DFT results

1. Ge1 In2 Mg1 O6 (space group R3, rhombohedral), neutral vacancy on the In sublattice (site 2 of 2), 40-atom supercell: PBEsol theoretical widest gap near the Fermi level 2.134 eV, theoretical gap between filled and empty levels 0.000 eV
2. Ag5Al3, (100) film, about 9 Å thick ({103} on the underlying tetragonal axes): r2SCAN density of states within about 0.2 eV of the Fermi level 0.316 states/eV per atom
3. I6 Nb1 V1 (space group P-31m, trigonal), neutral vacancy on the I sublattice, 24-atom supercell: rVV10 density of states within about 0.4 eV of the Fermi level 0.689 states/eV per atom, spin polarisation near the Fermi level -6.00 %, net spin moment of the cell 4.961 μB, largest spin moment on one atom 2.209 μB
4. Ba1 O4 Te1 (space group P2₁/c, monoclinic), substitutional S impurity at the O site (site 2 of 4), substitution level 1/32: GW (G₀W₀@r²SCAN) theoretical widest gap near the Fermi level 4.899 eV, theoretical gap between filled and empty levels 4.899 eV